Simulation summary

HSE06 run on intermetallic Pt4Ag, (101)-oriented slab, ~10 Å thick ({531} of the parent cubic lattice), outermost Pt replaced by Rh finished: electronic density of states near the Fermi level (within about 0.2 eV) = 0.399 states/eV per atom, spin polarization around the Fermi energy = -37.84 %
r2SCAN+D3(BJ) run on AuGaS2 in R-3m, (11-20) surface, 7.2 Å film finished: theoretical E_g^dir = 2.276 eV
SOGGA run on intermetallic Co8Ga(001) surface in I4/mmm, 7.0 Å thick layer finished: electronic density of states near the Fermi level (within about 0.2 eV) = 1.135 states/eV per atom, spin polarization around the Fermi energy = -69.06 %, largest on-site spin moment = 1.745 μ_B
PBEsol run on magnesium lanthanum yttrium oxide (MgLa2YO) in P4/mmm, neutral La monovacancy (VLa), calculated in a cell of 30 atoms finished: electronic density of states near the Fermi level (within about 0.4 eV) = 0.878 states/eV per atom
HSE06 run on gallium aluminum arsenide (Ga4Al3As7) in C2 finished: theoretical largest E_g near the Fermi energy = 2.003 eV, theoretical gap between the highest occupied and lowest unoccupied levels = 2.003 eV
PBEsol run on Lu2Cu2Co2AsP3 in C2 finished: volume per atom = 14.0 Å3/atom
r2SCAN-L run on scandium manganese sulfide (Sc2MnS4) in I4_1/amd, substitutional In impurity at the Sc site (InSc), 1 in every 8 substituted (remark: not the ground state; doubtful: it includes the strain energy of another functional's geometry) finished: substitution energy E_sub = 3.64 eV
r2SCAN+SOC run on intermetallic AuAg2Sn in I-4m2, substitutional Pt impurity at the Ag site (PtAg) (site 1 of 2), 1 in every 16 substituted finished: electronic density of states near the Fermi level (within about 0.4 eV) = 0.227 states/eV per atom
HSE06 run on Y4AsSe3 in Cmmm, substitutional I impurity at the Se site (ISe) (site 1 of 2), 1 in every 12 substituted finished: electronic density of states near the Fermi level (within about 0.4 eV) = 0.366 states/eV per atom
HSE06 run on intermetallic LaTi2Rh2 in I4/mmm, substitutional Lu impurity at the La site (LuLa), 1 in every 5 substituted finished: electronic density of states near the Fermi level (within about 0.4 eV) = 0.725 states/eV per atom
r2SCAN+D3(BJ) run on Hf2Ta2CN3(11-20) surface in P-3m1, 7.7 Å thick layer finished: surface energy γ = 3.31 J m-2
r2SCAN run on strontium zinc oxide (Sr2ZnO3) in Pnma, substitutional Cd impurity at the Zn site (CdZn), 1 in every 8 substituted finished: theoretical largest E_g near the Fermi energy = 3.144 eV, theoretical gap between the highest occupied and lowest unoccupied levels = 3.144 eV